DFT results

We ran rev-vdW-DF2 on the reaction CHOH* → HCO* + H* on Al-terminated θ-CuAl2(001) and found that its O-H separation at the saddle point for the dissociating bond is 1.36 Å, its abs(ν_imag) at the TS, rigid slab is 1166 cm-1, its net atomic Bader charges summed over the adsorbate in the transition state is -1.92 e and its ZPE(TS) − ZPE(reactant state) is -0.18 eV.
When decomposition of chemisorbed OH into hydrogen and oxygen adatoms on Rh(211) pre-covered with 7.5 oxygen atoms per nm² (slab cell with a surface area of 1.07 nm²) is calculated with rev-vdW-DF2, the O-H separation at the saddle point for the dissociating bond is 1.49 Å, the abs(ν_imag) at the TS, rigid slab is 1185 cm-1, the net atomic Bader charges summed over the adsorbate in the transition state is -0.60 e and the ZPE(TS) − ZPE(reactant state) is -0.22 eV.
We ran rev-vdW-DF2 on the reaction H2O* → OH* + H* on Al-terminated RuAl(100) precovered with 20.5 O per nm² (1.07 nm² cell) (remark: the layer has a lower arrangement that the search missed; the barrier may be too high, as the path starts above the reactants' lowest state; the surface itself rearranges; the layer rearranges into a higher form than its reference, and a lower one may exist; may include a further rebuilding of the surface) and found that its O-H separation at the saddle point for the dissociating bond is 1.22 Å, its abs(ν_imag) at the TS, rigid slab is 913 cm-1, its net atomic Bader charges summed over the adsorbate in the transition state is -1.09 e and its ZPE(TS) − ZPE(reactant state) is -0.16 eV.
When the reaction H2O* + I* → HI* + OH* on Ru/Si-terminated CsCl-type RuSi(110) is calculated with rev-vdW-DF2, the O-H separation at the saddle point for the dissociating bond is 1.74 Å, the H–I distance in the transition state, forming bond is 1.73 Å, the abs(ν_imag) at the TS, rigid slab is 82 cm-1, the net atomic Bader charges summed over the adsorbate in the transition state is -0.63 e and the ZPE(TS) − ZPE(reactant state) is -0.14 eV.
When the step in which adsorbed CH3OH and adsorbed O react to give adsorbed CH3O and adsorbed OH on Ru(10-11) is calculated with rev-vdW-DF2, the O-H separation at the saddle point for the dissociating bond is 1.21 Å, the H–O distance in the transition state, forming bond is 1.23 Å, the abs(ν_imag) at the TS, rigid slab is 916 cm-1, the net atomic Bader charges summed over the adsorbate in the transition state is -0.91 e and the ZPE(TS) − ZPE(reactant state) is -0.13 eV.
We ran rev-vdW-DF2 on the Langmuir–Hinshelwood step N(CH3)2* + CH3OH* → HN(CH3)2* + CH3O* on Mo(321) and found that its O-H separation at the saddle point for the dissociating bond is 1.01 Å, its N–H distance in the transition state, forming bond is 1.91 Å, its abs(ν_imag) at the TS, rigid slab is 65 cm-1, its net atomic Bader charges summed over the adsorbate in the transition state is -0.52 e and its ZPE(TS) − ZPE(reactant state) is -0.01 eV.
We ran rev-vdW-DF2 on the formation of 2 OH* from H2O* and O* on the Al/Ni-terminated (110) facet of NiAl and found that its O-H separation at the saddle point for the dissociating bond is 1.24 Å, its H–O distance in the transition state, forming bond is 1.26 Å, its abs(ν_imag) at the TS, rigid slab is 1043 cm-1, its net atomic Bader charges summed over the adsorbate in the transition state is -1.64 e and its ZPE(TS) − ZPE(reactant state) is -0.13 eV.
We ran rev-vdW-DF2 on the OH(a) → H(a) + O(a) dissociation step on the Al/Ir-terminated IrAl(110) facet and found that its O-H separation at the saddle point for the dissociating bond is 1.40 Å, its abs(ν_imag) at the TS, rigid slab is 1244 cm-1, its net atomic Bader charges summed over the adsorbate in the transition state is -1.10 e and its ZPE(TS) − ZPE(reactant state) is -0.14 eV.